Calculated properties

HSE12s gives a thin film exposing the (110) face of Mg-Zr-Zn compound MgZrZn2 (about 12 Å thick, with Hf for the outermost Mg) a WF of 4.26 eV.